First-principles data

formula & symmetry & case & theory & remark & result \\
\hline
uncovered (110) face of tungsten & - & C atom (in C3NiO3; bonded to O and Ni, and to 3 W of the surface; one of 2 alike) of the adsorbed product of the step Ni(CO)4 → Ni(CO)3* + CO*, adsorbate coverage of 0.88 per nm² & r2SCAN on r2SCAN+rVV10 geometries & the product may have lower forms & Bader charge of C (ground state) -0.05 e; Bader charge of C (with the core hole, counting its charge) -0.65 e; adsorbate's gain of Bader electrons with the core hole (which overstates the charge transfer) 1.06; range of the initial-state C 1s shifts over the like atoms (highest less lowest) 0.33 eV \\
bare In0.5Ga0.5As (110) substrate & - & C atom (bonded to 2 O and C) of intact adsorbed acetic acid, adsorbate coverage of 0.69 per nm² & r2SCAN on r2SCAN+rVV10 geometries & the alloy is an ordered stand-in & Bader charge of C (ground state) 1.58 e \\
chlorinated rutile TiO2(110), with 2.6 terminal Cl and 2.6 bridging Cl per nm² & - & C atom (bonded to 2 H, O and C) of intact adsorbed EtOH, adsorbate coverage of 0.87 per nm² & r2SCAN on r2SCAN+rVV10 geometries & - & Bader charge of C (ground state) 0.43 e; Bader charge of C (with the core hole, counting its charge) -0.57 e; adsorbate's gain of Bader electrons with the core hole (which overstates the charge transfer) 0.16 \\
amorphous SiO2 surface at a coverage of 4.1 OH per nm² & - & C atom (in C12H28HfO4; bonded to H, O and 2 C; C-O 1.41 Å, C-C 1.52 Å; one of 3 alike) of reacted Hf(OiPr)4 (split into C9H21HfO3 (on O) and C3H7O (on Si)), adsorbate coverage of 0.34 per nm² & r2SCAN on r2SCAN+rVV10 geometries & one small patch, and a learned potential made the glass; the surface is metastable, as it has a lower form; other products may be lower & Bader charge of C (ground state) 0.59 e; Bader charge of C (with the core hole, counting its charge) -0.51 e; adsorbate's gain of Bader electrons with the core hole (which overstates the charge transfer) 0.08; range of the initial-state C 1s shifts over the like atoms (highest less lowest) 0.50 eV \\
HfO2 (amorphous, bare surface) & - & C atom (in C2H3O2; bonded to 2 O and C) of reacted acetic acid (split into C2H3O2 (on Hf) and H (on O)), adsorbate coverage of 0.84 per nm² & r2SCAN on r2SCAN+rVV10 geometries & one small patch, and a learned potential made the glass; other products may be lower & Bader charge of C (ground state) 1.64 e \\
bare TiN (100) substrate & - & C atom (in CH3O; bonded to 3 H and O) of the adsorbed product of the step MeOH → OMe* + H* (MeOH dissociates at a bond to H), adsorbate coverage of 0.86 per nm² & r2SCAN on r2SCAN+rVV10 geometries & the program warned about the relaxation's electronic state; the product may have lower forms; the hole is probably overscreened in this small cell & Bader charge of C (with the core hole, counting its charge) -0.58 e; adsorbate's gain of Bader electrons with the core hole (which overstates the charge transfer) 0.42 \\
bare Cu2O (111) substrate & - & C atom (in C5H8N2; bonded to H, C and N; one of 2 alike) of reacted 1,3-dimethylimidazol-2-ylidene (turned into C5H8N2O (with O from the slab, with no bond to the surface)), adsorbate coverage of 0.81 per nm² & r2SCAN on r2SCAN+rVV10 geometries & another termination may be more stable; the surface is metastable, as it has a lower form; includes a rearrangement of the slab; other products may be lower; less sure, as electrons probably drifted into a level that the hole pulls down & Bader charge of C (with the core hole, counting its charge) -0.80 e; adsorbate's gain of Bader electrons with the core hole (which overstates the charge transfer) 0.22 \\
bare Co(0001) & - & C atom (in CH3; bonded to 3 H, and to 3 Co of the surface) of the adsorbed product of the step GaMe3 → GaMe2* + Me*, coverage 1.19 per nm² & r2SCAN on r2SCAN+rVV10 geometries & the product may have lower forms & Bader charge of C (ground state) -0.50 e; Bader charge of C (with the core hole, counting its charge) -1.22 e; adsorbate's gain of Bader electrons with the core hole (which overstates the charge transfer) 0.66 \\
Si(100)-(2×1), with one Cl on each dimer atom & - & C atom (in CH3; bonded to 3 H, and to Si of the surface) of reacted AlHMe2 (split into CH4AlCl (with Cl from the slab, on Cl) and CH3 (on Si)), coverage 0.85 per nm² & r2SCAN on r2SCAN+rVV10 geometries & other products may be lower & Bader charge of C (ground state) -0.71 e; Bader charge of C (with the core hole, counting its charge) -1.45 e; adsorbate's gain of Bader electrons with the core hole (which overstates the charge transfer) 0.34 \\
4H-silicon carbide & P63mc & F–Ti complex (F_{C}–Ti_{Si}), 4H polytype, +1 charge state, C site with 4 Si neighbors at 1.88–1.90 Å and Si site with 4 C neighbors at 1.88–1.89 Å & r2SCAN & - & Bader charge of C (one atom 2.3 Å from the defect's centre) -2.53 e; Bader charge of Si (mean over 2 atoms 2.4 Å from the defect's centre) 2.77 e; Bader charge of Si (one atom 2.5 Å from the defect's centre) 1.78 e; Bader charge of C (mean over 2 atoms 2.7 Å from the defect's centre) -2.48 e; Bader charge of C (mean over 4 atoms 3.1 Å from the defect's centre) -2.72 e; Bader charge of C (one atom 3.3 Å from the defect's centre) -2.75 e \\
β-Si3N4(0001) surface with 6.0 NH2 and 6.0 NH groups per nm² & - & C atom (in a molecule with no bond to the surface; bonded to 3 C and Ru; one of 2 alike) of intact adsorbed Ru(EtCp)2, adsorbate coverage of 0.67 per nm² & r2SCAN on r2SCAN+rVV10 geometries & - & Bader charge of C (ground state) -0.11 e; Bader charge of C (with the core hole, counting its charge) -1.20 e; adsorbate's gain of Bader electrons with the core hole (which overstates the charge transfer) 0.05 \\
hydroxylated monoclinic ZrO2(-111), with 4.5 bridging OH per nm² & - & C atom (bonded to H, 2 C and Ru, and to Zr of the surface) of intact adsorbed Ru(EtCp)2, coverage 0.75 per nm² & r2SCAN on r2SCAN+rVV10 geometries & - & Bader charge of C (ground state) -0.26 e; Bader charge of C (with the core hole, counting its charge) -1.28 e; adsorbate's gain of Bader electrons with the core hole (which overstates the charge transfer) 0.09 \\
uncovered (110) face of molybdenum & - & C atom (bonded to 3 H and N; one of 4 alike) of intact adsorbed W(NtBu)2(NMe2)2, adsorbate coverage of 0.65 per nm² & r2SCAN on r2SCAN+rVV10 geometries & partly dissociated, with a bond stretched by over 18%; at best metastable, as a reacted form is lower & Bader charge of C (ground state) 0.32 e; Bader charge of C (with the core hole, counting its charge) -0.80 e; adsorbate's gain of Bader electrons with the core hole (which overstates the charge transfer) 0.57; range of the initial-state C 1s shifts over the like atoms (highest less lowest) 0.31 eV \\
bare Ir(111) & - & C atom (bonded to H, O and 2 C; one of 4 alike) of intact adsorbed Ti(OiPr)4, coverage 0.63 per nm² & r2SCAN on r2SCAN+rVV10 geometries & - & Bader charge of C (ground state) 0.46 e; Bader charge of C (with the core hole, counting its charge) -0.57 e; adsorbate's gain of Bader electrons with the core hole (which overstates the charge transfer) 0.53; range of the initial-state C 1s shifts over the like atoms (highest less lowest) 0.32 eV \\
bare Pd(111) & - & C atom (bonded to 3 H and C; one of 2 alike) of intact adsorbed acetylacetone (enol), coverage 0.95 per nm² & r2SCAN on r2SCAN+rVV10 geometries & - & Bader charge of C (ground state) -0.02 e; Bader charge of C (with the core hole, counting its charge) -1.12 e; adsorbate's gain of Bader electrons with the core hole (which overstates the charge transfer) 0.56; range of the initial-state C 1s shifts over the like atoms (highest less lowest) 0.19 eV \\
bare Cu(111) & - & C atom (bonded to 3 H and Si) of intact adsorbed SiMe(NMe2)3, coverage 1.14 per nm² & r2SCAN on r2SCAN+rVV10 geometries & - & Bader charge of C (ground state) -0.78 e \\